Calculated properties

crystal; symmetry; method; V/N [Å³ per atom]
In3PAs2; P3m1; GGA-PBEsol; 27.2
Ti2HfCN2; P-3m1; LDA; 10.1
PbMg2I6; Cm; PBE+D3(BJ); 36.0
normal spinel magnesium orthostannate; -; GGA-PBE; 11.9